formula	case	theory	remark	result
Ti substituting for Si at the metastable form of the coincidence interface of C54 TiSi2(001) with N-terminated wurtzite AlN(000-1)	one antisite atom per 0.79 nm², matched at 4:9 surface cells, rotated by 0.1°, AlN strained by 2.5% and 1.9%, with a the shortest axis and c the longest	RPBE	the same calculation in r2SCAN missed its lab check; an idealized interface, with no sites tried inside the AlN; the clean interface may be only metastable; the fracture surfaces are metastable; the conductor would break within itself first; includes a transfer of charge that parted faces wouldn't have	Rice–Wang ΔW_sep per antisite atom (AlN fracture surface, < 0 embrittling) -3.62 eV
Si substituting for W at the coincidence interface of tetragonal WSi2(110) with N-terminated TiN(111)	one antisite atom per 0.71 nm², matched at 4:9 surface cells, rotated by 0.2°, TiN strained by 1.2% and 0.4%	RPBE	the same calculation in r2SCAN missed its lab check; an idealized interface, with no sites tried inside the TiN	Rice–Wang ΔW_sep per antisite atom (TiN fracture surface, < 0 embrittling) -2.31 eV
Rh substituting for Al at the Σ5 (310)[001] symmetric tilt grain boundary in RhAl with the CsCl structure	one antisite atom per 0.84 nm²	r²SCAN	not checked against measurements	Rice-Wang Δ(2γ_int) per antisite atom, negative if embrittling, with the antisite atom at its most stable site on either fracture surface 0.02 eV; work-of-separation change per unit area with the antisite atom at its lowest-energy site on either fracture surface 0.00 J m⁻²; ΔE_seg^s, bulk RhAl substitutional site → most stable site on either fracture surface, antisite atom (negative if segregation is favored) -1.01 eV
substitutional Ni on Al sites at the NiAl(110)/TaN(0001) interface (WC-type TaN, Ta-terminated)	one antisite atom per 1.51 nm², matched at 13:20 surface cells, rotated by 16.1°, TaN strained by 1.5% and -0.6%	r²SCAN	this method missed its lab check; an idealized interface, with no sites tried inside the TaN; the host has moments that may be an artifact; the conductor would break within itself first	Rice–Wang ΔW_sep per antisite atom (NiAl fracture surface, < 0 embrittling) 0.92 eV; change in work of separation normalised per unit area, antisite on the NiAl fracture surface 0.10 J m⁻²
Ni_Si substitutional defect at the coincidence interface formed by the Si-terminated (111) surfaces of NiSi2 and zinc-blende SiC	one antisite atom per 1.13 nm², matched at 9:13 surface cells, rotated by 13.9°, SiC strained by 2.9% and 2.9%	RPBE	the same calculation in r2SCAN missed its lab check; an idealized interface, with no sites tried inside the SiC; the conductor would break within itself first	Rice–Wang ΔW_sep per antisite atom (NiSi2 fracture surface, < 0 embrittling) -0.18 eV
Si substituting for Ni at the coincidence interface of Si-terminated NiSi2(111) with Ti-terminated TiN(111)	one antisite atom per 0.88 nm², matched at 7:12 surface cells, rotated by 10.9°, TiN strained by -2.8% and -2.8%	RPBE	the same calculation in r2SCAN missed its lab check; an idealized interface, with no sites tried inside the TiN; the conductor would break within itself first	Rice–Wang ΔW_sep per antisite atom (NiSi2 fracture surface, < 0 embrittling) 0.15 eV
Ti substituting for Si at the metastable form of the coincidence interface of C54 TiSi2(001) with N-terminated TiN(111)	one antisite atom per 1.38 nm², matched at 7:19 surface cells, rotated by 4.2°, TiN strained by -3.1% and -3.6%, with a the shortest axis and c the longest	GGA-PBEsol	the same calculation in r2SCAN missed its lab check; an idealized interface, with no sites tried inside the TiN; the clean interface may be only metastable; the fracture surfaces are metastable; the conductor would break within itself first	Rice–Wang ΔW_sep per antisite atom (TiN fracture surface, < 0 embrittling) -2.58 eV
Ni substituting for Si at the coincidence interface of Pnma NiSi(010) with two sheets of graphene	one antisite atom per 1.13 nm², matched at 4:21 surface cells, rotated by 12.6°, graphene strained by 2.4% and 1%	rev-vdW-DF2	the same calculation in r2SCAN missed its lab check; an idealized interface, with no sites tried inside the graphene	Rice–Wang ΔW_sep per antisite atom (NiSi fracture surface, < 0 embrittling) -0.02 eV
Si substituting for Mo at the coincidence interface of tetragonal MoSi2(110) with Ti(0001)	one antisite atom per 0.71 nm², matched at 4:9 surface cells, rotated by 0.1°, Ti strained by 2.8% and 2.5%	GGA-PBEsol	the same calculation in r2SCAN missed its lab check; an idealized interface, with no sites tried inside the Ti; a lower, rearranged form isn't counted; the conductor would break within itself first	Rice–Wang ΔW_sep per antisite atom (MoSi2 fracture surface, < 0 embrittling) 0.13 eV
Sc replacing Al at the coincidence heterointerface of Al3Sc(111) and the Ti-terminated (111) face of TiN	one antisite atom per 0.87 nm², matched at 1:4 surface cells, rotated by 0°, TiN strained by -3.4% and -3.4%	RPBE	the same calculation in r2SCAN missed its lab check; an idealized interface, with no sites tried inside the TiN; the conductor would break within itself first	Rice–Wang ΔW_sep per antisite atom (Al3Sc fracture surface, < 0 embrittling) -0.38 eV
Al substituting for Cu at the coincidence interface of Al-terminated θ-CuAl2(001) with O-terminated α-quartz SiO2(0001)	one antisite atom per 1.08 nm², matched at 3:5 surface cells, rotated by 15°, SiO2 strained by 3.5% and -0.4%	RPBE	the same calculation in r2SCAN missed its lab check; an idealized interface, with no sites tried inside the SiO2; the partner has distorted; the conductor would break within itself first; the fracture surfaces are metastable; the bare oxygen-rich face may have a lower form	Rice–Wang ΔW_sep per antisite atom (CuAl2 fracture surface, < 0 embrittling) 0.13 eV
W_Si substitutional defect at the (103) symmetric [010]-tilt grain boundary in C11b WSi2	one antisite atom per 1.00 nm²	GGA-PBEsol	not checked against measurements	Rice-Wang Δ(2γ_int) per antisite atom, negative if embrittling, with the antisite atom at its most stable site on either fracture surface -0.60 eV
Si substituting for Ti at the coincidence interface of C54 TiSi2(001) with Ru(0001)	one antisite atom per 0.79 nm², matched at 1:3 surface cells, rotated by 29.9°, Ru strained by 2% and 1.4%, with a the shortest axis and c the longest	RPBE	the same calculation in r2SCAN missed its lab check; an idealized interface, with no sites tried inside the Ru; the conductor would break within itself first	change in work of separation per antisite atom (Rice–Wang), antisite on the Ru fracture surface, negative for embrittlement -1.49 eV
Co substituting for Si at the coincidence interface of B20 CoSi(001) with N-terminated TiN(111)	one antisite atom per 1.15 nm², matched at 6:15 surface cells, rotated by 0°, TiN strained by 1.5% and -2.4%	GGA-PBEsol	the same calculation in r2SCAN missed its lab check; an idealized interface, with no sites tried inside the TiN; the interface was relaxed in a higher electronic state	Rice–Wang ΔW_sep per antisite atom (CoSi fracture surface, < 0 embrittling) 0.60 eV
Mo_Si substitutional defect at the (112) symmetric [1-10]-tilt grain boundary in C11b MoSi2	one antisite atom per 0.82 nm²	r²SCAN	not checked against measurements	Rice-Wang Δ(2γ_int) per antisite atom, negative if embrittling, with the antisite atom at its most stable site on either fracture surface 0.17 eV; work-of-separation change per unit area with the antisite atom at its lowest-energy site on either fracture surface 0.03 J m⁻²; ΔE_seg^s, bulk MoSi2 substitutional site → most stable site on either fracture surface, antisite atom (negative if segregation is favored) -2.46 eV
substitutional Ti on Si sites at the (011) twin boundary of C54-TiSi2	one antisite atom per 1.13 nm², with a the shortest axis and c the longest	GGA-PBEsol	not checked against measurements; the fracture surfaces are metastable	Rice-Wang Δ(2γ_int) per antisite atom, negative if embrittling, with the antisite atom at its most stable site on either fracture surface -0.91 eV